Within r2SCAN meta-GGA, a (110)-oriented slab of AgFeZr4 (~9 Å thick, outermost Zr replaced by Ta) is found to have a density of electronic states g(E) within roughly 0.2 eV on either side of the Fermi level of 1.041 states/eV per atom.

Within r2SCAN meta-GGA, the (100) surface of WCo2Ni (I-4m2) (5.3 Å film) (remark: doubtful) is found to have an electron work function of 4.64 eV.

Within DFT (PBEsol), cubic Al4FeMn8V3 (Pm-3m, no. 221) (remark: doubtful) is found to have a magnetic moment per atom of 0.56 μB/atom.

Within DFT (PBEsol), monoclinic AsLa2PPdPt (Cm, no. 8) is found to have an average volume per atom of 21.1 Å³ per atom.

Within PBEsol+DMFT, a neutral Ru_Al center (8-fold site) in rhombohedral Al4PtRu3 (R-3m, no. 166) (cell size N_atoms = 32) is found to have a largest long-lived d-shell local moment in the paramagnetic state of 1.183 Bohr magnetons and a largest instantaneous d-shell magnetic moment of 1.877 Bohr magnetons.

Within HSE06 hybrid DFT, monoclinic Ag2GeHgS3Te(010) surface (Cm, no. 8) (8.0-Å-thick slab) is found to have an avg. NN distance rNN of 2.372 angstrom, a slab thickness between the outermost nuclei of 7.853 angstrom and a closest atom–atom distance of 2.155 angstrom.

A Sb_S center in rhombohedral Ba3Cr2S6 (R-3c, no. 167) (substitution level 1/24) was studied in r2SCAN+rVV10 (remark: not the ground state), where its net spin magnetic moment per cell equals 23 Bohr magnetons and its max. atomic spin moment ms equals 2.979 Bohr magnetons.

Within DFT (PBEsol), cubic Co2CuNb (Fm-3m, no. 225) is found to have a ΔEf of -0.09 eV/atom.

The (100) surface of TaNi7As2 (I4/mmm) (7.3 Å film) was studied in r2SCAN meta-GGA, where its density of electronic states g(E) within roughly 0.2 eV on either side of the Fermi level equals 0.592 states/eV per atom.

Within HSE06 hybrid DFT, a Cr_Co center in orthorhombic CoNa2Se2 (Ibam, no. 72) (substitution level 1/6) (remark: not the ground state) is found to have a net spin magnetic moment per cell of 19 Bohr magnetons and a max. atomic spin moment ms of 3.295 Bohr magnetons.

Within PET-OMat-S (machine-learned potential), orthorhombic Ge2NdPd (Cmcm, no. 63) is found to have an average volume per atom of 20.8 Å³ per atom.

A neutral V_Ca center (17-fold site) in triclinic Ag4Al7Ca3 (P-1, no. 2) (pure-element reservoirs, 28-atom supercell) was studied in r2SCAN meta-GGA, where its formation energy equals 2.54 eV.